Simulation summary

Rh8Sn [#139], (001) surface, 3.8 Å slab
functional: HSE
remark: doubtful: the k-mesh, or the interpolation on it, may be too coarse
D(E) averaged from about 0.2 eV below to about 0.2 eV above EF: 0.986 states/eV per atom

Cs2Rh2NiS4 [#69]
functional: GGA-PBEsol
D(E) averaged from about 0.2 eV below to about 0.2 eV above EF: 0.747 states/eV per atom
near-EF spin polarization: -12.94 %
G_Hill: 9.59 GPa
Hill-averaged Young's modulus: 25.43 GPa
largest local magnetic moment (spin contribution): 0.129 Bohr magnetons
Poisson's ratio (Voigt–Reuss–Hill average): 0.326

Hf2Sb [#139], (001) surface, 14.2 Å slab
functional: HSE
D(E) averaged from about 0.2 eV below to about 0.2 eV above EF: 0.887 states/eV per atom

Hf2WGa2 [P4/mbm], (100) surface, 13.8 Å film
functional: v2-sregTM
D(E) averaged from about 0.2 eV below to about 0.2 eV above EF: 0.841 states/eV per atom

SrNiAgGe [#129], (100) surface, 4.0 Å slab
functional: vdW-DF3-opt2
D(E) averaged from about 0.2 eV below to about 0.2 eV above EF: 0.925 states/eV per atom

La3Au2Ag3 [#189], (10-10) surface, 19.3 Å slab
functional: GGA-PBEsol
remark: doubtful
D(E) averaged from about 0.2 eV below to about 0.2 eV above EF: 0.751 states/eV per atom

Hf2Nb2Zn [#139], (110) surface, 4.7 Å slab
functional: optPBE-vdW
D(E) averaged from about 0.2 eV below to about 0.2 eV above EF: 1.184 states/eV per atom

Ag3Sn4 [#12], (001) surface, 5.5 Å slab
functional: HSE12s
D(E) averaged from about 0.2 eV below to about 0.2 eV above EF: 0.468 states/eV per atom

TiPdCuIn [#216], (110) surface, 4.4 Å slab
functional: GGA-PBEsol
D(E) averaged from about 0.2 eV below to about 0.2 eV above EF: 0.968 states/eV per atom

Zr2BN [#63], (100) surface, 8.3 Å slab
functional: r²SCAN
D(E) averaged from about 0.2 eV below to about 0.2 eV above EF: 0.445 states/eV per atom

FeSb2 [#58], (010) surface, 16.1 Å slab
functional: DFT-LDA
remark: doubtful
D(E) averaged from about 0.2 eV below to about 0.2 eV above EF: 0.660 states/eV per atom

RhCu4Zn5 [#123], (101) surface, 11.6 Å slab
functional: HSE
remark: doubtful
D(E) averaged from about 0.2 eV below to about 0.2 eV above EF: 0.282 states/eV per atom

MgY2Cu2 [P4/mbm], (100) surface, 3.8 Å film
functional: HSE
remark: doubtful
D(E) averaged from about 0.2 eV below to about 0.2 eV above EF: 0.620 states/eV per atom

HfZrCu3 [#63]
functional: HSE
D(E) averaged from about 0.2 eV below to about 0.2 eV above EF: 0.517 states/eV per atom

Mg3ScNi4 [#123]
functional: GAM
D(E) averaged from about 0.2 eV below to about 0.2 eV above EF: 0.605 states/eV per atom

RhNi3 [I4/mmm], (100) surface, 7.1 Å film
functional: r²SCAN
D(E) averaged from about 0.2 eV below to about 0.2 eV above EF: 1.132 states/eV per atom
near-EF spin polarization: -73.88 %
largest local magnetic moment (spin contribution): 1.079 Bohr magnetons

PtIn5 [#140], (100) surface, 10.5 Å slab
functional: BEEF-vdW
D(E) averaged from about 0.2 eV below to about 0.2 eV above EF: 0.550 states/eV per atom

Co3Sn4 [#166], (0001) surface, 8.8 Å slab
functional: HSE
D(E) averaged from about 0.2 eV below to about 0.2 eV above EF: 0.374 states/eV per atom

Mg2Ag3In [#65], (010) surface, 13.9 Å slab
functional: r²SCAN
D(E) averaged from about 0.2 eV below to about 0.2 eV above EF: 0.311 states/eV per atom

Ru3RhAl4 [#123], (110) surface, 10.5 Å slab
functional: HSE
D(E) averaged from about 0.2 eV below to about 0.2 eV above EF: 0.523 states/eV per atom

Rh4Al [#87], (110) surface, 12.6 Å slab
functional: HISS
D(E) averaged from about 0.2 eV below to about 0.2 eV above EF: 0.473 states/eV per atom

Sc3Zr [#194], (0001) surface, 10.1 Å slab
functional: DFT-LDA
D(E) averaged from about 0.2 eV below to about 0.2 eV above EF: 2.084 states/eV per atom

TaW3N4 [P-6m2], (11-20) surface, 7.2 Å film
functional: r²SCAN
D(E) averaged from about 0.2 eV below to about 0.2 eV above EF: 0.403 states/eV per atom

NbNiSi [Pnma], (001) surface, 7.0 Å film
functional: GGA-PBEsol
D(E) averaged from about 0.2 eV below to about 0.2 eV above EF: 0.975 states/eV per atom